Calculated properties

[detailed balance with unit sticking on rev-vdW-DF2] ZrBr3 at Al-terminated ZrAl3(110) (D0₂₃ phase) (remark: this method missed its lab check on binding energies): log10 k_des (s⁻¹) at 200 °C = -14.2, log10 k_des (s⁻¹) at 300 °C = -8.7, log10 k_des (s⁻¹) at 400 °C = -4.8
[detailed balance with unit sticking on r2SCAN+rVV10//rev-vdW-DF2] NH3 adsorbed on Al/Cu-terminated θ-CuAl2(101) (remark: the same calculation in rev-vdW-DF2 missed its lab check on binding energies): log10 k_des (s⁻¹) at 200 °C = 5.6, log10 k_des (s⁻¹) at 300 °C = 7.2, log10 k_des (s⁻¹) at 400 °C = 8.4
[detailed balance with unit sticking on RPBE//rev-vdW-DF2] N2 adsorbed on Al-terminated Ni2Al3(10-11) (remark: the same calculation in rev-vdW-DF2 missed its lab check on binding energies): log10 k_des (s⁻¹) at 200 °C = 12.8, log10 k_des (s⁻¹) at 300 °C = 13.5, log10 k_des (s⁻¹) at 400 °C = 13.9
[detailed balance with unit sticking on RPBE//rev-vdW-DF2] Si-terminated HfSi(210) (lattice constants b < c < a) with adsorbed NO (remark: the same calculation in rev-vdW-DF2 missed its lab check on binding energies): log10 k_des (s⁻¹) at 200 °C = -9.1, log10 k_des (s⁻¹) at 300 °C = -4.6, log10 k_des (s⁻¹) at 400 °C = -1.4
[detailed balance with unit sticking on r2SCAN+rVV10//rev-vdW-DF2] AlH2(CH3) adsorbed on the Al/Cu-terminated (001) surface of η2-CuAl, indexed with b < c < a (remark: the same calculation in rev-vdW-DF2 missed its lab check on binding energies): log10 k_des (s⁻¹) at 200 °C = -8.0, log10 k_des (s⁻¹) at 300 °C = -3.6, log10 k_des (s⁻¹) at 400 °C = -0.5
[detailed balance with unit sticking on rev-vdW-DF2] Co/Si-terminated CoSi2(110) with adsorbed SiI3CH2CHCH2 (remark: this method missed its lab check on binding energies): log10 k_des (s⁻¹) at 200 °C = 2.5, log10 k_des (s⁻¹) at 300 °C = 5.6, log10 k_des (s⁻¹) at 400 °C = 7.8
[detailed balance with unit sticking on rev-vdW-DF2] Si/Ti-terminated Ti5Si3(0001) with adsorbed SiF3CH3 (remark: this method missed its lab check on binding energies; the program warned about an electronic state): log10 k_des (s⁻¹) at 200 °C = 2.7, log10 k_des (s⁻¹) at 300 °C = 5.2, log10 k_des (s⁻¹) at 400 °C = 6.9